{"formula": "LaNiSn2", "sg": "Cmcm", "case": "r2SCAN structure, axes a < c < b", "xc": "LAK", "Fermi velocity averaged over the Fermi surface [×10⁵ m/s]": 6.03}
{"formula": "Ti5Al2C3", "sg": "R-3m", "case": "r2SCAN structure", "xc": "LAK", "Fermi velocity averaged over the Fermi surface [×10⁵ m/s]": 4.81}
{"formula": "Lu5Ge3C", "sg": "P63/mcm", "case": "r2SCAN structure", "xc": "hybrid DFT (HSE06)", "Fermi velocity averaged over the Fermi surface [×10⁵ m/s]": 3.26}
{"formula": "IrSn2", "sg": "Fm-3m, cubic", "case": "r2SCAN structure", "xc": "hybrid DFT (HSE06)", "Fermi velocity averaged over the Fermi surface [×10⁵ m/s]": 9.95}
{"formula": "LaPd2Sb2", "sg": "P4/nmm", "case": "r2SCAN structure", "xc": "LAK", "Fermi velocity averaged over the Fermi surface [×10⁵ m/s]": 6.75}
{"formula": "Be5Pd", "sg": "F-43m, cubic", "case": "r2SCAN structure", "xc": "r²SCAN+SOC", "Fermi velocity averaged over the Fermi surface [×10⁵ m/s]": 5.28}
{"formula": "Ni2TaTe2", "sg": "Pnma, orthorhombic", "case": "r2SCAN structure, axes b < a < c", "xc": "LAK", "remark": "without dispersion, so weakly bound layers or chains may lie too far apart", "Fermi velocity averaged over the Fermi surface [×10⁵ m/s]": 3.94}
{"formula": "L12 Pd3Ti", "case": "r2SCAN structure", "xc": "LAK", "Fermi velocity averaged over the Fermi surface [×10⁵ m/s]": 4.55}
{"formula": "LaRu2Si2", "sg": "I4/mmm", "case": "r2SCAN structure", "xc": "hybrid DFT (HSE06)", "Fermi velocity averaged over the Fermi surface [×10⁵ m/s]": 7.13}
{"formula": "Au3Ca5", "sg": "I4/mcm, tetragonal", "case": "r2SCAN structure", "xc": "DFT (PBEsol)", "Fermi velocity averaged over the Fermi surface [×10⁵ m/s]": 4.15}
{"formula": "Pt2In3", "sg": "P-3m1", "case": "r2SCAN structure", "xc": "DFT (PBEsol)", "Fermi velocity averaged over the Fermi surface [×10⁵ m/s]": 10.1}
{"formula": "Ge2LaPd2", "sg": "I4/mmm, tetragonal", "case": "r2SCAN structure", "xc": "LAK", "Fermi velocity averaged over the Fermi surface [×10⁵ m/s]": 7.01}
{"formula": "Ir3La7", "sg": "P63mc, hexagonal", "case": "r2SCAN structure", "xc": "LAK", "Fermi velocity averaged over the Fermi surface [×10⁵ m/s]": 2.28}
{"formula": "Lu2CoGa8", "sg": "P4/mmm", "case": "r2SCAN structure", "xc": "DFT (PBEsol)", "Fermi velocity averaged over the Fermi surface [×10⁵ m/s]": 7.45}
{"formula": "GeRhY", "sg": "Pnma, orthorhombic", "case": "r2SCAN structure, axes b < a < c", "xc": "DFT (r2SCAN)", "Fermi velocity averaged over the Fermi surface [×10⁵ m/s]": 4.23}
{"formula": "B2Ni2Y", "sg": "C2/c, monoclinic", "case": "r2SCAN structure, axes b < c < a", "xc": "LAK", "Fermi velocity averaged over the Fermi surface [×10⁵ m/s]": 3.79}